With r2SCAN+U, we obtain for γ-MnO(OH) (space group P21/c, No. 14) (temperature: 600 K) a κ_lat (a axis) of 8.5 W m-1 K-1, a b-axis lattice thermal conductivity of 4.4 W m-1 K-1 and a lattice part of the thermal conductivity along c of 8.8 W m-1 K-1.

Calculations on chalcopyrite-type BeSiP2 (temperature: 600 K) with r²SCAN yield a κ_lat (a axis) of 50 W m-1 K-1, a b-axis lattice thermal conductivity of 50 W m-1 K-1 and a lattice part of the thermal conductivity along c of 54 W m-1 K-1.

With r2SCAN+U, we obtain for CrIrF6 (space group R-3) (at 600 K) a κ_lat (a axis) of 7.0 W m-1 K-1, a b-axis lattice thermal conductivity of 7.0 W m-1 K-1 and a lattice part of the thermal conductivity along c of 9.6 W m-1 K-1.

With r2SCAN+rVV10, we obtain for ordered W0.75Mo0.25S2 (space group P-6m2, No. 187) (temperature: 600 K) a κ_ph of 58 W m-1 K-1, a monoisotopic lattice thermal conductivity of 66 W m-1 K-1, a lattice thermal conductivity at a grain size of 100 nm of 23 W m-1 K-1, a thermal diffusivity of the lattice of 27 mm²/s, a C_V per unit volume of 2.19 MJ/(m³ K) and an anharmonic phonon linewidth as a percentage of phonon frequency (weighted by heat capacity) of 0.36.

Calculations on MgB9N (space group R-3m) (at 600 K) with r²SCAN yield a κ_ph of 7.0 W m-1 K-1, a monoisotopic lattice thermal conductivity of 7.8 W m-1 K-1, a lattice thermal conductivity at a grain size of 100 nm of 5.9 W m-1 K-1, a thermal diffusivity of the lattice of 1.7 mm²/s, a C_V per unit volume of 4.13 MJ/(m³ K) and an anharmonic phonon linewidth as a percentage of phonon frequency (weighted by heat capacity) of 2.0.

With r2SCAN+U, we obtain for BaMn3(P2O7)2 (space group P21/c, No. 14) (temperature: 600 K) a κ_ph of 1.4 W m-1 K-1, a monoisotopic lattice thermal conductivity of 1.4 W m-1 K-1, a lattice thermal conductivity at a grain size of 100 nm of 1.3 W m-1 K-1, a thermal diffusivity of the lattice of 0.49 mm²/s, a C_V per unit volume of 2.83 MJ/(m³ K) and an anharmonic phonon linewidth as a percentage of phonon frequency (weighted by heat capacity) of 4.5.

Calculations on LaMnOSe2 (space group C2/m, No. 12) (temperature: 300 K) with r²SCAN (remark: metallic, and in good metals electrons carry most of the heat; the lattice part leaves out scattering by electrons, so may be too high) yield a κ_ph of 3.3 W m-1 K-1, a monoisotopic lattice thermal conductivity of 3.3 W m-1 K-1, a lattice thermal conductivity at a grain size of 100 nm of 2.6 W m-1 K-1, a thermal diffusivity of the lattice of 1.7 mm²/s, a C_V per unit volume of 1.96 MJ/(m³ K) and an anharmonic phonon linewidth as a percentage of phonon frequency (weighted by heat capacity) of 2.2.

With r²SCAN, we obtain for B8O (space group Pm, No. 6) (temperature: 600 K) a κ_ph of 38 W m-1 K-1, a monoisotopic lattice thermal conductivity of 40 W m-1 K-1, a lattice thermal conductivity at a grain size of 100 nm of 19 W m-1 K-1, a thermal diffusivity of the lattice of 8.8 mm²/s, a C_V per unit volume of 4.30 MJ/(m³ K) and an anharmonic phonon linewidth as a percentage of phonon frequency (weighted by heat capacity) of 0.45.

With r2SCAN+rVV10, we obtain for GaAlSb2 (space group I-42d) (at 300 K) a κ_lat (a axis) of 43 W m-1 K-1, a b-axis lattice thermal conductivity of 43 W m-1 K-1 and a lattice part of the thermal conductivity along c of 40 W m-1 K-1.

Calculations on BaCaGaF7 (space group P2/c, No. 13) (temperature: 300 K) with r²SCAN yield a κ_ph of 1.2 W m-1 K-1, a monoisotopic lattice thermal conductivity of 1.3 W m-1 K-1, a lattice thermal conductivity at a grain size of 100 nm of 1.1 W m-1 K-1, a thermal diffusivity of the lattice of 0.49 mm²/s, a C_V per unit volume of 2.56 MJ/(m³ K) and an anharmonic phonon linewidth as a percentage of phonon frequency (weighted by heat capacity) of 4.6.

With r²SCAN, we obtain for Ca2LaNbO6 (space group R3, No. 146) (temperature: 300 K) a κ_lat (a axis) of 3.5 W m-1 K-1, a b-axis lattice thermal conductivity of 3.5 W m-1 K-1 and a lattice part of the thermal conductivity along c of 3.0 W m-1 K-1.

With r²SCAN, we obtain for CaCTeO5 (space group Pbca) (at 600 K) a κ_lat (a axis) of 1.0 W m-1 K-1, a b-axis lattice thermal conductivity of 1.3 W m-1 K-1 and a lattice part of the thermal conductivity along c of 1.0 W m-1 K-1.

Calculations on CeHf7O16 (space group P-1, No. 2) (temperature: 600 K) with r²SCAN yield a κ_lat (a axis) of 3.1 W m-1 K-1, a b-axis lattice thermal conductivity of 3.0 W m-1 K-1 and a lattice part of the thermal conductivity along c of 2.7 W m-1 K-1.

Calculations on LiBaP (space group P63/mmc, No. 194) (temperature: 300 K) with r2SCAN+rVV10 yield a κ_lat (a axis) of 3.6 W m-1 K-1, a b-axis lattice thermal conductivity of 3.6 W m-1 K-1 and a lattice part of the thermal conductivity along c of 3.2 W m-1 K-1.

With r2SCAN+rVV10, we obtain for ordered W0.75Mo0.25Se2 (space group P-6m2, No. 187) (temperature: 600 K) a κ_ph of 18 W m-1 K-1, a monoisotopic lattice thermal conductivity of 18 W m-1 K-1, a lattice thermal conductivity at a grain size of 100 nm of 10 W m-1 K-1, a thermal diffusivity of the lattice of 9.0 mm²/s, a C_V per unit volume of 1.96 MJ/(m³ K) and an anharmonic phonon linewidth as a percentage of phonon frequency (weighted by heat capacity) of 0.52.

With r2SCAN+rVV10, we obtain for Tl2PtCl6 (space group Fm-3m, No. 225) (temperature: 300 K) a κ_ph of 0.48 W m-1 K-1, a monoisotopic lattice thermal conductivity of 0.49 W m-1 K-1, a lattice thermal conductivity at a grain size of 100 nm of 0.41 W m-1 K-1, a thermal diffusivity of the lattice of 0.31 mm²/s, a C_V per unit volume of 1.54 MJ/(m³ K) and an anharmonic phonon linewidth as a percentage of phonon frequency (weighted by heat capacity) of 5.7.